Simulation summary

Formula	Space group	System	experimental value	Method	Remark	Result
TiO₂-B	-	+0.5% [010] uniaxial strain	TiO2 (TiO2 (B), C2/m): band gap 3.0 eV (n-type)	TM	-	calculated E_gap 2.8 eV
SnCo3Ge2	P6/mmm	-	-	RPA@r2SCAN	-	formation energy from the elements -0.1 eV/atom
Cu2ZnZrSe4	I-42m	-	-	DFT-LDA	-	calculated direct band gap 0.762 eV
chalcopyrite CuBS₂	-	+3% [001] uniaxial strain	-	PBEsol+D3	-	atomic volume 14 Å³/atom
BaIr₂Pd	#160	-	-	WC	-	near-Fermi-level density of states (DOS, window half-width ≈ 0.2 eV) 1.085 states/eV per atom; average vF 2.330 10⁵ m/s
Ir₂TiAl₄	#166	-	-	r2SCAN+rVV10+SOC	-	atomic volume 15 Å³/atom
Pb₄MgSe₅	#166	-	-	HSE12	-	calculated E_gap 0.8 eV
CsZnSbBr₄Cl₂	#5	-	-	GGA-PBEsol	-	calculated E_gap 3.0 eV
Ba₂AlTaO₆	#225	under 5 GPa pressure	-	vdW-DF-cx	-	calculated direct band gap 3.612 eV
YScZnIn	#216	-	-	r²SCAN	-	formation energy from the elements -0.5 eV/atom
Zr2PtS2Se4	P3m1	-	-	r2SCAN+rVV10	-	a-axis lattice constant 3.708 Å; c lattice constant 17.50 Å; ρ_calc 6.036 g cm⁻³; average nearest-neighbor distance 2.579 Å
TiNbMo₆	#123	-	-	r²SCAN	-	atomic volume 16 Å³/atom
Pt₂Si₃	#194	-	-	AM05	-	formation energy from the elements -0.6 eV/atom
MgWO₄	#88	-	-	DFT-LDA	doubtful	hole effective mass mh* harmonically averaged over directions 1.752 m₀
Ga₄AlP₃As₂	#160	(101̄0) plane strained biaxially by +3%, remaining dimensions unchanged	-	HSE	-	calculated direct band gap 1.619 eV
TaPtAl	I4mm	-	-	r2SCAN+D3(BJ)	-	formation energy from the elements -0.7 eV/atom
SrAl2Te2Se2	Pnc2	-	-	r²SCAN	-	a-axis lattice constant 6.443 Å; b 8.195 Å; c lattice constant 8.102 Å; ρ_calc 4.307 g cm⁻³; average nearest-neighbor distance 2.601 Å
ZrP₂O₆F₂	#164	-	-	HSE06+D3	without LO-TO splitting	highest-frequency Γ mode without LO–TO splitting 1166 cm^-1
Mo₂Al₃	#12	-	-	GGA-PBEsol	-	bulk modulus B 167 GPa
perovskite LaInO₃	-	-2.25% [100] uniaxial strain	-	r2SCAN+D4	-	calculated E_gap 3.5 eV
Y₂InTaO₇	#40	-	-	GGA-PBEsol	-	atomic volume 13 Å³/atom
SnGe₄Si	#44	under 4.5 GPa pressure	-	GGA-PBEsol	doubtful: the gap is so narrow that the bands may be crossed or inverted	calculated E_gap 0.1 eV
NiSc2SiO6	R-3	-	-	PET-OMat-S (machine-learned potential)	-	bulk modulus B 151 GPa
Y2ZrO5	Cmcm	-	-	GGA-PBEsol	-	atomic volume 14 Å³/atom